Relaxed structures from a DFT study of interstitial H at the threading edge (a-type) dislocation in GaN (P63mc)

They can include metastable forms and reference structures, such as a clean host or a free molecule. Learned potentials proposed many of the starting structures, and made any amorphous part.

The defect in the dipole's cell (Ga340HN340, charge -3), relaxed in r2SCAN:
681
Lattice="27.1075 0 -0.0001 1.6682 27.6389 -0.0003 0 0 10.3674" pbc="T T T"
Ga 16.073 0.292 0
Ga 7.609 3.47 0
Ga 3.321 8.734 -0.001
Ga 7.641 17.401 -0.001
Ga 19.336 25.103 0.003
N 21.244 19.479 1.807
N 18.038 8.442 1.945
N 21.159 8.386 1.945
N 24.288 8.416 1.945
N 27.398 8.538 1.946
N 14.948 8.58 1.945
N 3.329 8.753 1.939
N 11.93 8.791 1.937
N 6.155 9.158 1.892
N 9.112 9.182 1.889
N 19.643 11.204 1.933
N 22.701 11.181 1.933
N 16.612 11.336 1.936
N 25.749 11.274 1.937
N 1.648 11.474 1.938
N 13.619 11.535 1.937
N 4.582 11.782 1.925
N 10.687 11.814 1.924
N 7.632 11.919 1.92
N 21.181 13.962 1.915
N 24.202 14.008 1.922
N 18.175 14.087 1.921
N 27.195 14.201 1.931
N 15.194 14.294 1.931
N 3.054 14.467 1.934
N 12.22 14.514 1.932
N 6.095 14.624 1.933
N 9.176 14.638 1.933
N 22.684 16.725 1.891
N 19.715 16.811 1.889
N 25.657 16.909 1.914
N 16.754 17.053 1.917
N 1.518 17.181 1.932
N 13.761 17.248 1.931
N 4.557 17.345 1.938
N 7.637 17.409 1.94
N 10.719 17.375 1.938
N 24.088 19.575 1.867
N 18.372 19.795 1.89
N 27.022 19.892 1.923
N 15.365 19.982 1.923
N 2.969 20.06 1.937
N 12.301 20.109 1.939
N 6.073 20.152 1.943
N 9.194 20.169 1.944
N 20.471 22.357 1.909
N 25.086 22.518 1.901
N 17.236 22.626 1.925
N 28.303 22.711 1.935
N 4.407 22.842 1.946
N 14.029 22.794 1.943
N 7.619 22.907 1.95
N 10.825 22.89 1.949
N 19.452 0.12 1.964
N 22.804 0.137 1.962
N 16.055 0.292 1.964
N 26.23 0.333 1.957
N 2.53 0.527 1.96
N 12.654 0.506 1.962
N 5.918 0.692 1.967
N 9.271 0.687 1.967
N 17.827 2.907 1.961
N 21.131 2.859 1.959
N 24.449 2.913 1.959
N 0.725 3.072 1.96
N 14.468 3.064 1.963
N 4.144 3.27 1.966
N 11.061 3.274 1.968
N 7.605 3.465 1.981
N 19.522 5.621 1.955
N 22.767 5.615 1.955
N 16.265 5.706 1.958
N 26.039 5.691 1.957
N 2.263 5.853 1.962
N 12.953 5.873 1.963
N 5.685 6.124 1.974
N 9.538 6.151 1.975
N 22.82 24.941 1.967
N 19.281 25.153 1.964
N 26.327 25.236 1.952
N 2.611 25.438 1.952
N 15.879 25.387 1.953
N 5.948 25.583 1.956
N 9.247 25.629 1.958
N 12.544 25.56 1.956
H 21.218 20.448 2.155
Ga 19.47 1.966 2.588
Ga 22.788 1.985 2.586
Ga 16.118 2.119 2.592
Ga 26.17 2.161 2.589
Ga 12.728 2.335 2.594
Ga 2.471 2.357 2.593
Ga 5.904 2.543 2.597
Ga 9.307 2.538 2.598
Ga 17.876 4.747 2.589
Ga 21.14 4.7 2.588
Ga 24.413 4.753 2.588
Ga 0.631 4.9 2.591
Ga 14.572 4.894 2.591
Ga 4.028 5.098 2.598
Ga 11.189 5.105 2.598
Ga 7.606 5.322 2.636
Ga 16.447 7.546 2.591
Ga 19.58 7.463 2.589
Ga 22.731 7.457 2.589
Ga 25.882 7.529 2.591
Ga 1.895 7.673 2.594
Ga 13.351 7.695 2.593
Ga 4.925 7.881 2.596
Ga 10.341 7.905 2.595
Ga 21.165 10.227 2.586
Ga 18.092 10.286 2.587
Ga 24.248 10.257 2.588
Ga 15.054 10.426 2.589
Ga 27.31 10.379 2.591
Ga 3.216 10.591 2.59
Ga 12.059 10.633 2.588
Ga 6.138 10.948 2.591
Ga 9.139 10.968 2.59
Ga 19.647 13.044 2.578
Ga 22.698 13.017 2.579
Ga 25.742 13.112 2.584
Ga 16.633 13.184 2.581
Ga 1.642 13.315 2.587
Ga 13.647 13.384 2.585
Ga 4.611 13.595 2.592
Ga 10.673 13.627 2.591
Ga 7.64 13.717 2.592
Ga 21.172 15.79 2.565
Ga 24.202 15.835 2.573
Ga 18.182 15.933 2.568
Ga 27.205 16.037 2.582
Ga 15.213 16.148 2.578
Ga 3.075 16.296 2.589
Ga 12.217 16.345 2.588
Ga 6.111 16.443 2.592
Ga 9.175 16.457 2.592
Ga 22.654 18.519 2.565
Ga 19.735 18.635 2.555
Ga 25.632 18.724 2.573
Ga 16.834 18.912 2.566
Ga 1.482 19.017 2.583
Ga 13.816 19.088 2.582
Ga 4.54 19.175 2.589
Ga 7.64 19.237 2.59
Ga 10.742 19.206 2.589
Ga 18.825 21.611 2.555
Ga 26.778 21.713 2.577
Ga 15.611 21.807 2.574
Ga 2.833 21.887 2.582
Ga 12.415 21.94 2.583
Ga 6.028 21.984 2.586
Ga 9.223 22.001 2.587
Ga 20.924 24.039 2.597
Ga 24.64 24.293 2.578
Ga 17.53 24.417 2.576
Ga 28.07 24.523 2.579
Ga 14.183 24.616 2.581
Ga 4.31 24.67 2.584
Ga 7.609 24.741 2.587
Ga 10.887 24.723 2.586
Ga 22.779 26.814 2.582
Ga 19.384 26.961 2.591
Ga 26.222 27.058 2.582
Ga 15.984 27.203 2.589
Ga 2.532 27.262 2.586
Ga 5.922 27.42 2.589
Ga 12.603 27.394 2.589
Ga 9.264 27.47 2.59
Ga 7.641 8.438 2.719
Ga 23.91 21.257 2.669
N 26.176 2.199 4.55
N 21.143 4.718 4.547
N 17.876 4.767 4.549
N 24.417 4.774 4.547
N 0.63 4.926 4.549
N 16.453 7.54 4.537
N 19.583 7.461 4.537
N 22.732 7.456 4.537
N 25.878 7.528 4.537
N 1.881 7.665 4.533
N 13.369 7.682 4.533
N 4.894 7.858 4.524
N 10.377 7.878 4.523
N 7.644 8.151 4.512
N 21.166 10.211 4.529
N 24.256 10.241 4.53
N 18.086 10.266 4.529
N 15.046 10.402 4.531
N 27.321 10.36 4.532
N 3.229 10.57 4.529
N 12.049 10.609 4.528
N 6.155 10.905 4.508
N 9.125 10.926 4.506
N 19.639 13.014 4.516
N 22.706 12.991 4.517
N 25.76 13.088 4.523
N 16.615 13.151 4.522
N 1.667 13.288 4.528
N 13.625 13.353 4.527
N 4.631 13.568 4.523
N 10.655 13.599 4.522
N 7.642 13.694 4.52
N 21.173 15.755 4.492
N 24.218 15.812 4.503
N 18.166 15.894 4.503
N 27.231 16.007 4.52
N 15.187 16.108 4.52
N 3.096 16.272 4.527
N 12.197 16.319 4.527
N 6.119 16.424 4.529
N 9.168 16.438 4.529
N 22.646 18.52 4.464
N 19.75 18.611 4.465
N 25.649 18.701 4.498
N 16.798 18.859 4.503
N 1.496 18.996 4.525
N 13.793 19.063 4.526
N 4.548 19.161 4.533
N 7.638 19.226 4.535
N 10.73 19.191 4.533
N 23.764 21.326 4.477
N 18.7 21.579 4.491
N 26.78 21.712 4.529
N 15.568 21.802 4.529
N 2.841 21.888 4.537
N 12.396 21.939 4.538
N 6.029 21.985 4.541
N 9.216 22.002 4.542
N 24.659 24.332 4.543
N 17.524 24.465 4.543
N 28.077 24.548 4.543
N 14.172 24.642 4.546
N 4.313 24.691 4.547
N 10.88 24.74 4.548
N 7.607 24.756 4.548
N 26.233 27.104 4.547
N 2.538 27.299 4.549
N 19.469 2.003 4.554
N 22.798 2.02 4.552
N 16.116 2.152 4.555
N 2.474 2.393 4.556
N 12.722 2.372 4.558
N 5.904 2.568 4.566
N 9.302 2.565 4.567
N 14.576 4.915 4.551
N 4.026 5.127 4.559
N 11.19 5.132 4.561
N 7.604 5.333 4.593
N 21.005 24.137 4.554
N 22.792 26.871 4.558
N 19.389 27 4.558
N 15.975 27.247 4.552
N 5.924 27.448 4.554
N 12.594 27.425 4.555
N 9.261 27.494 4.556
Ga 24.045 19.587 5.14
Ga 18.403 19.78 5.137
Ga 19.442 0.127 5.176
Ga 22.79 0.152 5.174
Ga 16.074 0.291 5.182
Ga 26.219 0.361 5.178
Ga 12.669 0.523 5.182
Ga 2.525 0.555 5.181
Ga 5.921 0.708 5.182
Ga 9.28 0.7 5.182
Ga 17.827 2.917 5.179
Ga 21.128 2.867 5.177
Ga 24.444 2.93 5.177
Ga 0.719 3.098 5.18
Ga 14.478 3.077 5.181
Ga 4.143 3.3 5.181
Ga 11.069 3.298 5.182
Ga 7.609 3.47 5.184
Ga 19.523 5.625 5.177
Ga 22.763 5.621 5.177
Ga 16.273 5.711 5.177
Ga 26.031 5.701 5.176
Ga 2.253 5.865 5.174
Ga 12.967 5.879 5.174
Ga 5.688 6.147 5.171
Ga 9.543 6.175 5.172
Ga 18.041 8.437 5.179
Ga 21.158 8.384 5.178
Ga 24.284 8.414 5.179
Ga 27.392 8.529 5.181
Ga 14.957 8.567 5.18
Ga 3.321 8.735 5.183
Ga 11.944 8.77 5.181
Ga 6.188 9.104 5.163
Ga 9.087 9.128 5.161
Ga 19.64 11.201 5.175
Ga 22.7 11.179 5.176
Ga 16.609 11.326 5.176
Ga 25.751 11.267 5.179
Ga 1.655 11.457 5.18
Ga 13.617 11.518 5.178
Ga 4.601 11.757 5.178
Ga 10.674 11.789 5.177
Ga 7.636 11.897 5.177
Ga 21.176 13.969 5.167
Ga 24.2 14.011 5.171
Ga 18.172 14.088 5.168
Ga 27.203 14.186 5.176
Ga 15.19 14.279 5.172
Ga 3.069 14.449 5.18
Ga 12.212 14.497 5.178
Ga 6.104 14.611 5.181
Ga 9.175 14.625 5.181
Ga 19.723 16.847 5.157
Ga 22.661 16.76 5.158
Ga 25.651 16.9 5.166
Ga 16.762 17.04 5.161
Ga 1.521 17.165 5.175
Ga 13.766 17.234 5.175
Ga 4.562 17.334 5.182
Ga 7.641 17.401 5.183
Ga 10.721 17.364 5.181
Ga 21.246 19.746 5.173
Ga 26.997 19.877 5.167
Ga 15.393 19.969 5.169
Ga 2.959 20.052 5.179
Ga 6.072 20.149 5.182
Ga 12.315 20.101 5.179
Ga 9.2 20.165 5.183
Ga 20.62 22.118 5.195
Ga 25.026 22.504 5.154
Ga 17.278 22.617 5.172
Ga 28.283 22.714 5.171
Ga 4.4 22.85 5.179
Ga 14.05 22.793 5.175
Ga 7.621 22.913 5.181
Ga 10.836 22.894 5.18
Ga 22.754 24.95 5.174
Ga 19.343 25.099 5.192
Ga 26.298 25.261 5.173
Ga 15.913 25.394 5.178
Ga 2.599 25.462 5.177
Ga 5.947 25.6 5.18
Ga 9.254 25.641 5.181
Ga 12.562 25.57 5.179
N 24.107 19.553 7.049
N 19.452 0.128 7.147
N 22.804 0.139 7.145
N 16.049 0.304 7.147
N 26.228 0.331 7.141
N 2.528 0.526 7.144
N 12.653 0.507 7.146
N 17.827 2.91 7.145
N 21.132 2.861 7.142
N 24.45 2.913 7.143
N 0.725 3.07 7.144
N 14.466 3.068 7.146
N 4.144 3.269 7.15
N 19.522 5.621 7.139
N 22.767 5.615 7.138
N 16.264 5.707 7.142
N 26.039 5.69 7.141
N 2.263 5.852 7.146
N 12.952 5.875 7.147
N 18.037 8.441 7.129
N 21.159 8.385 7.128
N 24.289 8.415 7.129
N 27.399 8.536 7.129
N 14.947 8.579 7.129
N 3.33 8.752 7.122
N 11.93 8.792 7.121
N 6.155 9.157 7.076
N 9.112 9.182 7.073
N 19.643 11.202 7.117
N 22.702 11.178 7.117
N 16.61 11.334 7.12
N 25.752 11.268 7.12
N 1.649 11.472 7.121
N 13.619 11.535 7.12
N 4.582 11.782 7.109
N 10.686 11.814 7.107
N 7.632 11.919 7.104
N 21.18 13.955 7.099
N 24.21 13.994 7.105
N 18.172 14.083 7.106
N 27.198 14.197 7.115
N 15.192 14.293 7.114
N 3.056 14.467 7.117
N 12.219 14.514 7.116
N 6.096 14.624 7.117
N 9.176 14.638 7.117
N 22.703 16.686 7.074
N 19.708 16.801 7.08
N 25.665 16.902 7.099
N 16.751 17.051 7.101
N 1.522 17.18 7.116
N 13.76 17.247 7.115
N 4.559 17.346 7.122
N 7.638 17.409 7.123
N 10.718 17.375 7.122
N 21.282 19.506 7.052
N 18.371 19.796 7.07
N 27.025 19.888 7.107
N 15.367 19.979 7.109
N 2.97 20.06 7.12
N 12.302 20.108 7.123
N 6.073 20.152 7.127
N 9.194 20.169 7.127
N 20.413 22.455 7.062
N 25.037 22.496 7.101
N 17.238 22.623 7.116
N 28.285 22.705 7.122
N 4.401 22.841 7.131
N 14.029 22.793 7.127
N 7.617 22.906 7.134
N 10.825 22.89 7.133
N 26.319 25.229 7.136
N 2.608 25.435 7.136
N 15.878 25.388 7.137
N 5.947 25.583 7.14
N 9.247 25.629 7.142
N 12.544 25.56 7.14
N 5.918 0.692 7.15
N 9.27 0.687 7.151
N 11.06 3.275 7.151
N 7.604 3.465 7.164
N 5.685 6.124 7.157
N 9.537 6.151 7.159
N 22.813 24.953 7.151
N 19.269 25.186 7.15
Ga 21.172 15.79 7.742
Ga 22.638 18.505 7.721
Ga 19.791 18.673 7.712
Ga 16.845 18.91 7.747
Ga 18.862 21.6 7.729
Ga 19.471 1.971 7.772
Ga 22.789 1.986 7.77
Ga 16.115 2.126 7.775
Ga 26.169 2.159 7.772
Ga 12.727 2.336 7.778
Ga 2.471 2.356 7.777
Ga 5.903 2.542 7.781
Ga 9.307 2.538 7.781
Ga 17.875 4.749 7.773
Ga 21.14 4.701 7.772
Ga 24.414 4.753 7.772
Ga 0.631 4.899 7.774
Ga 14.571 4.896 7.775
Ga 4.028 5.098 7.781
Ga 11.189 5.105 7.781
Ga 7.606 5.321 7.819
Ga 16.446 7.546 7.774
Ga 19.58 7.463 7.773
Ga 22.731 7.457 7.773
Ga 25.882 7.528 7.775
Ga 1.896 7.671 7.778
Ga 13.35 7.695 7.777
Ga 4.925 7.88 7.78
Ga 10.341 7.905 7.779
Ga 21.165 10.226 7.769
Ga 18.091 10.285 7.771
Ga 24.249 10.255 7.772
Ga 15.053 10.425 7.773
Ga 27.313 10.376 7.775
Ga 3.217 10.59 7.774
Ga 12.059 10.633 7.772
Ga 6.138 10.948 7.774
Ga 9.139 10.968 7.773
Ga 19.646 13.042 7.761
Ga 22.699 13.014 7.762
Ga 25.748 13.104 7.768
Ga 16.631 13.182 7.765
Ga 1.645 13.313 7.771
Ga 13.646 13.384 7.768
Ga 4.612 13.595 7.775
Ga 10.673 13.626 7.774
Ga 7.641 13.717 7.776
Ga 24.215 15.82 7.759
Ga 18.18 15.933 7.752
Ga 27.211 16.033 7.765
Ga 15.212 16.147 7.761
Ga 3.077 16.296 7.772
Ga 12.217 16.345 7.771
Ga 6.112 16.443 7.776
Ga 9.175 16.457 7.775
Ga 25.635 18.72 7.759
Ga 1.483 19.018 7.767
Ga 13.817 19.088 7.765
Ga 4.541 19.175 7.773
Ga 7.64 19.237 7.774
Ga 10.742 19.206 7.772
Ga 23.788 21.23 7.831
Ga 26.744 21.703 7.758
Ga 15.615 21.806 7.755
Ga 2.823 21.886 7.765
Ga 12.416 21.94 7.766
Ga 6.025 21.983 7.77
Ga 9.222 22.001 7.77
Ga 20.918 24.078 7.78
Ga 24.626 24.284 7.761
Ga 17.536 24.416 7.755
Ga 28.064 24.518 7.762
Ga 14.184 24.616 7.764
Ga 4.308 24.669 7.767
Ga 7.608 24.741 7.77
Ga 10.887 24.723 7.769
Ga 22.779 26.821 7.765
Ga 19.377 26.982 7.776
Ga 26.219 27.053 7.766
Ga 15.983 27.205 7.771
Ga 2.53 27.259 7.77
Ga 5.921 27.42 7.772
Ga 12.603 27.394 7.772
Ga 9.264 27.47 7.774
Ga 7.641 8.438 7.902
N 22.655 18.51 9.646
N 19.741 18.607 9.643
N 19.469 2.003 9.738
N 22.797 2.019 9.736
N 16.116 2.153 9.739
N 26.176 2.199 9.733
N 2.474 2.393 9.739
N 12.722 2.372 9.742
N 21.143 4.718 9.731
N 17.876 4.767 9.733
N 24.417 4.773 9.731
N 0.63 4.926 9.733
N 14.576 4.916 9.735
N 4.026 5.127 9.743
N 11.19 5.132 9.745
N 16.453 7.54 9.72
N 19.583 7.461 9.721
N 22.732 7.456 9.721
N 25.878 7.527 9.72
N 1.881 7.665 9.717
N 13.369 7.682 9.717
N 4.895 7.858 9.708
N 10.377 7.878 9.707
N 7.644 8.151 9.696
N 21.166 10.21 9.712
N 24.256 10.241 9.714
N 18.085 10.265 9.713
N 15.046 10.402 9.715
N 27.321 10.36 9.716
N 3.23 10.57 9.713
N 12.048 10.609 9.712
N 6.155 10.905 9.692
N 9.125 10.926 9.69
N 19.639 13.013 9.7
N 22.706 12.99 9.701
N 25.761 13.086 9.708
N 16.614 13.15 9.706
N 1.667 13.288 9.712
N 13.624 13.353 9.711
N 4.631 13.568 9.707
N 10.655 13.599 9.706
N 7.642 13.694 9.703
N 21.173 15.751 9.675
N 24.22 15.808 9.692
N 18.162 15.892 9.689
N 27.232 16.006 9.704
N 15.186 16.108 9.704
N 3.096 16.272 9.711
N 12.196 16.319 9.711
N 6.119 16.424 9.712
N 9.168 16.438 9.712
N 25.649 18.701 9.687
N 16.798 18.86 9.688
N 1.497 18.996 9.709
N 13.792 19.063 9.71
N 4.549 19.162 9.717
N 7.638 19.226 9.719
N 10.73 19.191 9.717
N 23.75 21.326 9.656
N 18.708 21.58 9.677
N 26.778 21.71 9.71
N 15.568 21.801 9.712
N 2.84 21.887 9.72
N 12.397 21.939 9.722
N 6.029 21.985 9.724
N 9.216 22.002 9.725
N 20.999 24.129 9.748
N 24.657 24.332 9.726
N 17.523 24.466 9.725
N 28.076 24.548 9.727
N 14.172 24.642 9.729
N 4.313 24.691 9.73
N 10.88 24.74 9.732
N 7.607 24.756 9.732
N 22.791 26.869 9.742
N 19.388 27.003 9.745
N 26.233 27.103 9.73
N 15.975 27.248 9.736
N 2.538 27.299 9.732
N 5.924 27.448 9.738
N 12.594 27.425 9.739
N 9.261 27.494 9.739
N 5.904 2.568 9.75
N 9.302 2.565 9.751
N 7.604 5.333 9.777
Ga 21.243 19.759 10.189
Ga 6.188 9.104 10.347
Ga 9.087 9.128 10.345
Ga 21.176 13.967 10.348
Ga 19.722 16.845 10.322
Ga 22.662 16.757 10.332
Ga 25.653 16.9 10.348
Ga 16.76 17.041 10.343
Ga 24.044 19.591 10.313
Ga 18.403 19.777 10.318
Ga 26.998 19.879 10.348
Ga 25.025 22.499 10.315
Ga 17.275 22.617 10.343
Ga 28.282 22.713 10.349
Ga 19.443 0.127 10.36
Ga 22.79 0.151 10.358
Ga 26.218 0.36 10.361
Ga 12.668 0.523 10.366
Ga 2.525 0.555 10.364
Ga 5.92 0.708 10.366
Ga 9.28 0.7 10.366
Ga 17.827 2.917 10.363
Ga 21.128 2.867 10.361
Ga 24.444 2.93 10.361
Ga 0.719 3.098 10.363
Ga 14.478 3.078 10.365
Ga 4.143 3.3 10.365
Ga 11.069 3.299 10.365
Ga 19.523 5.625 10.361
Ga 22.763 5.621 10.361
Ga 16.273 5.711 10.36
Ga 26.031 5.701 10.36
Ga 2.253 5.864 10.358
Ga 12.967 5.879 10.358
Ga 5.688 6.147 10.355
Ga 9.543 6.175 10.355
Ga 18.041 8.436 10.362
Ga 21.158 8.383 10.362
Ga 24.284 8.413 10.363
Ga 27.392 8.529 10.365
Ga 14.957 8.566 10.364
Ga 11.944 8.77 10.365
Ga 19.64 11.2 10.358
Ga 22.7 11.178 10.359
Ga 16.609 11.325 10.36
Ga 25.752 11.266 10.363
Ga 1.655 11.457 10.364
Ga 13.617 11.518 10.361
Ga 4.601 11.757 10.362
Ga 10.674 11.789 10.361
Ga 7.636 11.897 10.36
Ga 24.2 14.008 10.355
Ga 18.171 14.087 10.35
Ga 27.204 14.186 10.36
Ga 15.189 14.279 10.356
Ga 3.069 14.449 10.363
Ga 12.212 14.497 10.362
Ga 6.104 14.611 10.365
Ga 9.175 14.625 10.365
Ga 1.521 17.165 10.359
Ga 13.765 17.234 10.358
Ga 4.562 17.334 10.366
Ga 10.721 17.364 10.365
Ga 15.392 19.969 10.35
Ga 2.96 20.052 10.362
Ga 6.073 20.149 10.366
Ga 12.315 20.101 10.363
Ga 9.2 20.165 10.366
Ga 20.606 22.123 10.358
Ga 4.4 22.85 10.361
Ga 14.05 22.794 10.358
Ga 7.621 22.913 10.364
Ga 10.836 22.894 10.363
Ga 22.759 24.948 10.36
Ga 26.297 25.26 10.356
Ga 15.912 25.395 10.36
Ga 2.598 25.462 10.36
Ga 5.946 25.6 10.363
Ga 9.254 25.641 10.364
Ga 12.561 25.57 10.362
